DFT results

TiO2(001) (anatase, hydroxylated, terminal OH at 4.7 nm⁻²), N atom (bonded to 2 H and C, and to Ti of the surface) of intact adsorbed BuNH2, coverage 0.78 per nm²
functional: HSE06 ΔSCF on r2SCAN+rVV10 geometries
remark: the real surface's full reconstruction is left out; at best metastable, as a reacted form is lower
core-level N 1s binding energy (from the vacuum level of the adsorbate-free surface, calibrated to one measured line): 405.42 eV

gas-phase ligand-exchange reaction WBr5 + BCl3 → WBr4Cl + BBrCl2
functional: transition-state theory with Eckart tunneling on PBE0-D3(BJ)//ωB97X-D3(BJ)
remark: not checked against measurements; strong spin-orbit coupling is left out
log10 of the rate constant in cm³ molecule⁻¹ s⁻¹ (100 °C, high-pressure limit): -17.7
log10 of the rate constant in cm³ molecule⁻¹ s⁻¹ (200 °C, high-pressure limit): -17.3
log10 of the rate constant in cm³ molecule⁻¹ s⁻¹ (300 °C, high-pressure limit): -16.9
log10 of the rate constant in cm³ molecule⁻¹ s⁻¹ (400 °C, high-pressure limit): -16.7

Pca2_1 HfO2 (100) slab in vacuum (6 cation layers), polar axis c, with 2 HF taken up on each face per 25 Å² cell
functional: r2SCAN on r2SCAN+rVV10 geometries
remark: not checked against measurements; the bare film is only metastable
energy change from the bare film (per HF taken up, negative if favorable): -2.087 eV

ScAl in Pm-3m, Cr on Sc's site
functional: optB86b-vdW on r2SCAN geometries
remark: not checked against measurements
solution energy (against bulk Cr and bulk Sc): 1.56 eV

third transition structure along the Si–N scission pathway for the aqueous reaction of HF2⁻ with silicon nitride modeled as a Si(OH)3-NHSiH3 cluster, no further explicit waters, etchant at 1 mol/L, associative path; at this point: Si-N breaks
functional: B3LYP-D4/C-PCM
Si-N distance (bond to the leaving group): 2.745 Å
magnitude of the imaginary frequency: 84 cm-1

vapor-phase oxidative addition (OA) step RhCl(CO) + H2S → RhH(SH)Cl(CO)
functional: transition-state theory with Eckart tunneling on ωB97M-V//ωB97X-D3(BJ)
remark: this method missed its lab check on rates; in ωB97M-V at 300 °C it's limited by collisions, so only an upper bound; needs a change of spin, so may be far slower; another path, which needs no crossing of spins, may set the rate; overstated, as the saddle lies below the reactants; may be far slower at low pressure
log10 of the reaction probability per collision (100 °C, singlet path, high-pressure limit): 0.0
log10 of the reaction probability per collision (200 °C, singlet path, high-pressure limit): 0.0
log10 of the reaction probability per collision (300 °C, singlet path, high-pressure limit): -0.1
log10 of the reaction probability per collision (400 °C, singlet path, high-pressure limit): -0.3

bare Ir(111) substrate, ordered monolayer of the sulfonic acid C8H18O3S (R-SO3H → RSO3* + ½ H2, R = octyl), 5.24 molecules per nm², 1 per cell
functional: rev-vdW-DF2
remark: not checked against measurements
work function of the uncoated surface: 5.79 eV

hydroxylated α-cristobalite SiO2(101) (single silanols, 4.9 OH/nm²), reaction O-SiH2(SiH3)* + H2O → O-SiH2(OH)* + SiH4 (co-reactant's ligand exchange; following O-H* + Si3H8 → O-SiH2(SiH3)* + SiH4; the grafted Si is bonded to one O of the surface), 1.63 nm² cell
functional: transition-state theory on rev-vdW-DF2//r2SCAN+rVV10
remark: r2SCAN+rVV10 missed its lab check on barriers
log10 of the rate constant of crossing the barrier in s⁻¹ (from the adsorbed state, 300 °C): -1.0
log10 of the rate constant of crossing the barrier in s⁻¹ (from the adsorbed state, 400 °C): 0.8

bare monoclinic ZrO2(-111), O atom (bonded to H and O, and to Zr of the surface; donating an H bond to O) of intact adsorbed H2O2, coverage 0.75 per nm²
functional: PBEsol ΔSCF on r2SCAN+rVV10 geometries
remark: not checked against measurements; at best metastable, as a reacted form is lower; less sure, as electrons probably drifted into a level that the hole pulls down
core-level O 1s binding-energy shift (relative to O bonded to H and O in gaseous H2O2): -2.42 eV

tantalum diboride (TaB2) in No. 191, Li diffusing by the vacancy mechanism, on Ta's site, paired with a vacancy of Ta
functional: RPBE on r2SCAN geometries
remark: not checked against measurements
solute-vacancy binding energy (positive if they attract): -0.01 eV

Hf0.75Zr0.25O2 (Pca2₁) doped with Ge at 3.12% of the cation sublattice, stress-free, one quasi-random Hf23Zr8GeO64 cell, single domain, axis 1 the long one and 3 along the polarization as counted from fluorite
functional: LDA
remark: not checked against measurements
piezoelectric constant d33: -2.7 pm/V
piezoelectric constant d31: -2.2 pm/V
piezoelectric constant d32: -2.0 pm/V
piezoelectric constant d15: -2.5 pm/V
piezoelectric constant d24: 8.4 pm/V
piezoelectric constant d33,f of a clamped film (along c): -4.07 pm/V

2H-WSe2 (P63/mmc) substitutionally doped with silicon to 6.7×10²⁰ cm⁻³ (2.08% of the selenium sites), bulk layered crystal, periodic array of neutral dopants, at the undoped r2SCAN+rVV10 lattice, no spin-orbit coupling
functional: LAK on r2SCAN+rVV10 geometries
remark: not checked against measurements
shift on doping of the lowest level into which the conduction band edge splits: -0.060 eV
spectral weight of the lowest level into which the conduction band edge splits: 30 %
shift on doping of the second-lowest level into which the conduction band edge splits: 0.039 eV
spectral weight of the second-lowest level into which the conduction band edge splits: 60 %

carbon (C) in No. 227, interstitial H next to a vacancy, net spin 0 μB at charge +1 and 1 μB at charge 0
functional: DD-r2SCAN
remark: may be a broken-symmetry spin state; such barriers missed their lab check, and real ones can be far lower
classical capture barrier from the configuration-coordinate curves (hole capture at charge 0): 1.20 eV
Marcus capture barrier (hole capture at charge 0): 0.19 eV

β-Si3N4(0001) with 6.0 NH2 and 6.0 NH per nm², reaction N-H* + N-Al(NH2)2* → (N)2Al(NH2)* + NH3 (condensation; following N-H* + AlMe3 → N-AlMe2* + CH4 and then N-AlMe2* + NH3 → N-AlMe(NH2)* + CH4 and then N-AlMe(NH2)* + NH3 → N-Al(NH2)2* + CH4; the grafted Al is bonded to one N and two NH2 of the surface), 1.50 nm² cell
functional: r2SCAN+rVV10
zero-point correction to the activation barrier: -0.09 eV
zero-point correction to the reaction energy (to the separated products): -0.12 eV

interstitial Rh in amorphous Y2Si2O7, mean over cells' lowest sites
functional: DD-PBE0 on r2SCAN geometries
remark: not checked against measurements; a learned potential made the glass
transition level above valence band (+3/+2): 2.37 eV
transition level above valence band (+2/+1): 3.61 eV
transition level above valence band (+1/-1): 4.75 eV

amorphous In-Ga oxide (In:Ga = 3:1), In atom (with a share of the trapped electrons; neighbours O at 2.10, 2.13, 2.17 and 2.20 Å; nearest metal Ga at 3.12 Å; 1.85 Å from the defect) at an O vacancy (charge 0; the missing O was bonded to 4 In; nearest metals In at 1.8 Å, In at 2.0 Å, In at 2.4 Å, In at 2.6 Å and In at 3.3 Å)
functional: LAK on r2SCAN geometries
remark: such values missed their lab check, which had only other elements; a learned potential made the glass; it may ionize in a larger cell; the sign means little, as η is near 1
quadrupole coupling C_Q of ¹¹⁵In: 251 MHz
field-gradient asymmetry η: 0.76

zinc-blende aluminum arsenide, C atom occupying an As lattice site, charge -1, Td symmetry, local vibrational mode: the 4th highest of 4, mostly of atoms other than the defect's C, 3-fold degenerate, in a phonon gap
functional: r²SCAN
share of the mode's kinetic energy (on a nearby As, the 2nd highest in share of 5 such): 0.03
share of the mode's kinetic energy (on a nearby As, the 3rd highest in share of 5 such): 0.03
share of the mode's kinetic energy (on a nearby As, the 4th highest in share of 5 such): 0.03
share of the mode's kinetic energy (on a nearby As, the 5th highest in share of 5 such): 0.02

4H-SiC(0001):H (1 ML H on the top Si layer) after substitution of 12.2 H nm⁻² by Cl, removal of one surface atom as SiCl(g), 0.98 nm² cell
functional: HSE06//r2SCAN+rVV10
remark: not checked against measurements; a rebuilt layer, which a real surface needn't reach; an upper bound; on the hexagonally stacked one of this polytype's two terraces
removal energy (at the easiest site found, with any ligands taken from the surface): 8.05 eV

solid Al2Mg(acac)4(OiPr)4, molecular crystal, space group Ccce, 2 formula units per primitive cell
functional: r2SCAN-D4//rev-vdW-DF2
remark: the same calculation in rev-vdW-DF2 missed its lab check on differences between like compounds
static sublimation energy (no vibrations): 169.0 kJ/mol
sublimation enthalpy at 298 K: 166.6 kJ/mol
D4 dispersion part of the static sublimation energy: 126.0 kJ/mol

AlN in the flat-layer P6_3/mmc-type hexagonal structure (planarity imposed), with Zn on 8.33% and Ti on 8.33% of cation sites, clamped to the wurtzite phase's (0001) plane at +2% biaxial strain, one quasi-random Al40Zn4Ti4N48 cell
functional: HSE06 on r2SCAN+rVV10 geometries
remark: not checked against measurements
energy relative to the wurtzite film: 221.9 meV per formula unit

P_N substitutional defect in freestanding single-layer β-ZrNCl
functional: dielectric-dependent range-separated hybrid r2SCAN
remark: such values missed their lab check
transition level above valence band (+2/0): 1.84 eV
transition level below conduction band (+2/0): 2.04 eV
transition level relative to the vacuum level (+2/0): -6.13 eV

O/Cl-Ge(111) (one Cl atop every surface Ge, 0.8 O per nm²), 1.25 nm² cell
functional: r2SCAN+rVV10
remark: a rebuilt layer, which a real surface needn't reach
number of broken back bonds in the cell: 1

O vacancy in the interfacial region between HfO2 and the In-terminated InP(001) substrate, 0.3 Å into the amorphous HfO2 from interface 1, the upper cation-terminated (001) face of InP against HfO2, at a site bonded to 1 Hf + 2 In, Fermi level at the VBM of InP, against O2 molecules
functional: r²SCAN
remark: one site in one model; includes a wider rearrangement of the stack; not converged with the cell's size; a lower structure may be missing; not checked against measurements
formation energy (charge +2): -0.06 eV

adsorbed Si atom on Al3Ti(110) with Al termination, 1.4 Si atoms/nm², most stable site
functional: rev-vdW-DF2
remark: metastable, as a structure with a displaced host atom lies lower
vibrational frequency of Si in the fixed host (lowest of three modes): 100 cm⁻¹
vibrational frequency of Si in the fixed host (middle of three modes): 216 cm⁻¹
vibrational frequency of Si in the fixed host (highest of three modes): 257 cm⁻¹

heavily doped GaP (F-43m) with 3.12% substitution of Ga by B ([B] = 7.7×10²⁰ cm⁻³), periodic array of neutral dopants, at the undoped r2SCAN lattice, no spin-orbit coupling
functional: LAK on r2SCAN geometries
remark: not checked against measurements
energy of the conduction valley at L relative to the band edge (undoped host): 0.230 eV
change on doping in the energy of the conduction valley at L relative to the band edge: -0.027 eV
energy of the conduction valley at Γ relative to the band edge (undoped host): 0.665 eV
change on doping in the energy of the conduction valley at Γ relative to the band edge: 0.012 eV

adsorbate-free Mo(110), band of the in-plane vibration of H bonded to three Mo (mixed with the up-and-down vibration of H bonded to three Mo; 2 modes per cell) at the reacting site after the step SiH4 → SiH3* + H*, 1.1 nm² cell
functional: r2SCAN+rVV10
remark: such values missed their lab check in r2SCAN+rVV10; the product may have lower forms
harmonic wavenumber of the band's lowest mode: 760 cm-1
harmonic wavenumber of the band's highest mode: 780 cm-1

In-Ga-Zn oxide (amorphous, 10:1:1 metal atomic ratio), O atom (bonded to 3 In and 1 Zn; 3.96 Å from the defect) at an O vacancy (charge +2; the missing O was bonded to 4 In; nearest metals In at 2.1 Å, In at 2.2 Å, In at 2.5 Å, In at 2.7 Å and In at 3.0 Å)
functional: HSE06 on r2SCAN geometries
remark: such values missed their lab check; a learned potential made the glass; includes a lasting rearrangement of the glass
quadrupole coupling C_Q of ¹⁷O: -2.80 MHz

wet-etch step in which aqueous NH2O⁻ breaks the Si-H bond of SiGe (modeled as the cluster Si(GeH3)3-H), 3 further explicit waters, etchant at 1 mol/L, an alternative to the lowest path found, associative path
functional: ωB97M-V/SMD//B3LYP-D4
remark: this method missed its lab check; the vibrations don't confirm a saddle
Gibbs energy barrier at 25 °C (largest rise from the reactants or any minimum reached first): 81.5 kJ/mol

amorphous In-Zn-O with In:Zn = 1:5, O atom (bonded to 1 In and 3 Zn; 2.67 Å from the defect) at interstitial H (charge -1; as H on metal; nearest metals Zn at 1.6 Å, Zn at 1.8 Å, Zn at 2.2 Å, Zn at 3.3 Å and Zn at 3.3 Å)
functional: HSE06 on r2SCAN geometries
remark: such values missed their lab check; a learned potential made the glass; usually not the lowest form at this charge; includes a lasting rearrangement of the glass
quadrupole coupling C_Q of ¹⁷O: -3.10 MHz

clean (111) surface of rhodium, etch step CF4(g) → CF3 (on 1 Rh) + F (on 3 Rh) (CF4 breaking its C-F bond), 0.99 nm² cell
functional: rev-vdW-DF2//r2SCAN+rVV10
remark: not checked against measurements; its electronic state is in doubt; r2SCAN+rVV10's magnetism here may be an artefact
adsorption energy before reaction (negative if bound): -0.14 eV
reaction energy (from the separated reactants to the product): -0.26 eV

MoO2 adsorbed on Si-terminated Mo3Si(110) precovered with 8.9 O per nm², 1.35 nm² cell
functional: rev-vdW-DF2
remark: the surface itself rearranges; the layer rearranges into a lower form than its reference; the layer has a lower arrangement that the search missed
net Bader charge on the adsorbate: -1.45 e
work function change on adsorption: 0.03 eV
highest harmonic wavenumber of the adsorbate: 691 cm-1

diamond cubic silicon in No. 227, interstitial Cu next to a substitutional Sn atom, charge 0, spin 1/2, about C2v symmetry, nucleus: Sn with 4 Si at 2.53 to 2.59 Å and 1 Cu at 2.77 Å, part of the defect, 2.77 Å from the atom with the most spin
functional: HSE06
remark: probably depends on the cell's size; the isotropic part lacks core polarization
isotropic ¹¹⁹Sn hyperfine coupling a: -244 MHz
axial ¹¹⁹Sn hyperfine coupling b (A∥ = a + 2b): -1.54 MHz